First-principles data

Hf2ZrNi4Bi4 intermetallic [I-42m, tetragonal] | r2SCAN meta-GGA | strongest IR peak position: 228 1/cm | maximum IR mode intensity: 883 km/mol | total intensity of the IR-active modes: 2412 km/mol | highest polar LO phonon frequency: 240 1/cm
RbNdS2 (rubidium neodymium sulfide) [R-3m, rhombohedral] | r²SCAN+rVV10 and r²SCAN | strongest IR peak position: 169 1/cm | maximum IR mode intensity: 1217 km/mol | total intensity of the IR-active modes: 1501 km/mol | highest polar LO phonon frequency: 287 1/cm
SrV2O6 (strontium vanadium oxide) [Pnma, orthorhombic] | r2SCAN meta-GGA | strongest IR peak position: 444 1/cm | maximum IR mode intensity: 2354 km/mol | total intensity of the IR-active modes: 8732 km/mol | highest polar LO phonon frequency: 1058 1/cm
Na2B2O4(OH)4·6H2O [P-1, triclinic] | r²SCAN+rVV10 and r²SCAN | strongest IR peak position: 3513 1/cm | maximum IR mode intensity: 5384 km/mol | total intensity of the IR-active modes: 26504 km/mol | highest polar LO phonon frequency: 3728 1/cm
CrVO4-type VPO4 [Cmcm, orthorhombic] | PBEsol+U | strongest IR peak position: 893 1/cm | maximum IR mode intensity: 1468 km/mol | total intensity of the IR-active modes: 6182 km/mol | highest polar LO phonon frequency: 1143 1/cm
BaC2O2N2 [R-3c, rhombohedral] | r2SCAN meta-GGA | strongest IR peak position: 1475 1/cm | maximum IR mode intensity: 2056 km/mol | total intensity of the IR-active modes: 5535 km/mol | highest polar LO phonon frequency: 1568 1/cm
kalsilite (KAlSiO4) [P6_3, hexagonal] | r2SCAN meta-GGA | strongest IR peak position: 986 1/cm | maximum IR mode intensity: 1810 km/mol | total intensity of the IR-active modes: 4363 km/mol | highest polar LO phonon frequency: 1129 1/cm
α-Sm2S3 | r2SCAN meta-GGA | strongest IR peak position: 204 1/cm | maximum IR mode intensity: 552 km/mol | total intensity of the IR-active modes: 2636 km/mol | highest polar LO phonon frequency: 336 1/cm
LaBiS3 (lanthanum bismuth sulfide) [P2_1/m, monoclinic] | r²SCAN+rVV10 and r²SCAN | strongest IR peak position: 127 1/cm | maximum IR mode intensity: 983 km/mol | total intensity of the IR-active modes: 3902 km/mol | highest polar LO phonon frequency: 349 1/cm
YP5 (yttrium phosphide) [P2_1/m, monoclinic] | r2SCAN meta-GGA | strongest IR peak position: 477 1/cm | maximum IR mode intensity: 193 km/mol | total intensity of the IR-active modes: 783 km/mol | highest polar LO phonon frequency: 484 1/cm
YPS4 [I41/acd] | r2SCAN meta-GGA | strongest IR peak position: 568 1/cm | maximum IR mode intensity: 745 km/mol | total intensity of the IR-active modes: 2335 km/mol | highest polar LO phonon frequency: 602 1/cm
Rb2Al2Si3O10 [Fdd2, orthorhombic] | r2SCAN meta-GGA | strongest IR peak position: 1002 1/cm | maximum IR mode intensity: 1212 km/mol | total intensity of the IR-active modes: 10132 km/mol | highest polar LO phonon frequency: 1135 1/cm
NiMn2(PO4)3 [C2, monoclinic] | r²SCAN+U and HSE06 | strongest IR peak position: 937 1/cm | maximum IR mode intensity: 2547 km/mol | total intensity of the IR-active modes: 21360 km/mol | highest polar LO phonon frequency: 1294 1/cm
InTe (indium telluride) [R-3m, rhombohedral] | r²SCAN+rVV10 and r²SCAN | strongest IR peak position: 143 1/cm | maximum IR mode intensity: 180 km/mol | total intensity of the IR-active modes: 197 km/mol | highest polar LO phonon frequency: 167 1/cm
Ca2P2Se6 [P21/c] | r2SCAN meta-GGA | strongest IR peak position: 448 1/cm | maximum IR mode intensity: 372 km/mol | total intensity of the IR-active modes: 2140 km/mol | highest polar LO phonon frequency: 475 1/cm
AlSbSe3 [Cmc21] | r²SCAN+rVV10 and r²SCAN | strongest IR peak position: 407 1/cm | maximum IR mode intensity: 520 km/mol | total intensity of the IR-active modes: 1895 km/mol | highest polar LO phonon frequency: 438 1/cm
K2AgBi [Cmcm] | r²SCAN+rVV10 and r²SCAN | strongest IR peak position: 73 1/cm | maximum IR mode intensity: 72.9 km/mol | total intensity of the IR-active modes: 274 km/mol | highest polar LO phonon frequency: 175 1/cm
K3YV2O8 [P-3m1] | r2SCAN meta-GGA | strongest IR peak position: 760 1/cm | maximum IR mode intensity: 6150 km/mol | total intensity of the IR-active modes: 11215 km/mol | highest polar LO phonon frequency: 1011 1/cm
BaGaF5 [P212121] | r2SCAN meta-GGA | strongest IR peak position: 229 1/cm | maximum IR mode intensity: 179 km/mol | total intensity of the IR-active modes: 1590 km/mol | highest polar LO phonon frequency: 595 1/cm
Ba3CrSn2O9 [C2/m] | r²SCAN+U and HSE06 | strongest IR peak position: 201 1/cm | maximum IR mode intensity: 3431 km/mol | total intensity of the IR-active modes: 17158 km/mol | highest polar LO phonon frequency: 763 1/cm
In2S3 [Imm2] | r²SCAN+rVV10 and r²SCAN | strongest IR peak position: 261 1/cm | maximum IR mode intensity: 503 km/mol | total intensity of the IR-active modes: 1539 km/mol | highest polar LO phonon frequency: 386 1/cm
Al4B6O15 [R3, rhombohedral] | r2SCAN meta-GGA | strongest IR peak position: 1235 1/cm | maximum IR mode intensity: 3492 km/mol | total intensity of the IR-active modes: 22579 km/mol | highest polar LO phonon frequency: 1499 1/cm
RbMnO2 (rubidium manganese oxide) [P-1, triclinic] | r²SCAN+U and HSE06 | strongest IR peak position: 470 1/cm | maximum IR mode intensity: 739 km/mol | total intensity of the IR-active modes: 2054 km/mol | highest polar LO phonon frequency: 693 1/cm
cubic perovskite CsEuCl3 | r²SCAN+rVV10 and HSE06 | strongest IR peak position: 245 1/cm | maximum IR mode intensity: 395 km/mol | total intensity of the IR-active modes: 630 km/mol | highest polar LO phonon frequency: 276 1/cm
IrAsTe [P2_13, cubic] | r2SCAN meta-GGA | strongest IR peak position: 238 1/cm | maximum IR mode intensity: 318 km/mol | total intensity of the IR-active modes: 678 km/mol | highest polar LO phonon frequency: 256 1/cm
MgV4O10 (magnesium vanadium oxide) [P-1, triclinic] | r²SCAN+U and HSE06 | strongest IR peak position: 694 1/cm | maximum IR mode intensity: 5071 km/mol | total intensity of the IR-active modes: 21792 km/mol | highest polar LO phonon frequency: 1006 1/cm
TaCoGe (tantalum cobalt germanide) [F-43m, cubic] | r2SCAN meta-GGA | strongest IR peak position: 284 1/cm | maximum IR mode intensity: 1894 km/mol | total intensity of the IR-active modes: 1960 km/mol | highest polar LO phonon frequency: 346 1/cm
BaAg2SiTeSe3 [P1, triclinic] | r²SCAN+rVV10 and r²SCAN | strongest IR peak position: 402 1/cm | maximum IR mode intensity: 379 km/mol | total intensity of the IR-active modes: 1508 km/mol | highest polar LO phonon frequency: 426 1/cm
CsBiO2 [C2/c] | r2SCAN meta-GGA | strongest IR peak position: 221 1/cm | maximum IR mode intensity: 1123 km/mol | total intensity of the IR-active modes: 2155 km/mol | highest polar LO phonon frequency: 595 1/cm
NbS3-I | r²SCAN+rVV10 and r²SCAN | strongest IR peak position: 323 1/cm | maximum IR mode intensity: 79.2 km/mol | total intensity of the IR-active modes: 391 km/mol | highest polar LO phonon frequency: 581 1/cm
TiRuTe (titanium ruthenium telluride) [F-43m, cubic] | r2SCAN meta-GGA | strongest IR peak position: 232 1/cm | maximum IR mode intensity: 2109 km/mol | total intensity of the IR-active modes: 2188 km/mol | highest polar LO phonon frequency: 302 1/cm
Rb3Ti2Cl9 (rubidium titanium chloride) [Cmc2_1, orthorhombic] | r²SCAN+U+rVV10 and HSE06 | strongest IR peak position: 349 1/cm | maximum IR mode intensity: 430 km/mol | total intensity of the IR-active modes: 2537 km/mol | highest polar LO phonon frequency: 390 1/cm